Computed values

YNi6Ge6 (P6/mmm), (10-11) slab, film thickness 11.5 Å; r2SCAN; calculated electronic band gap: 0.00 eV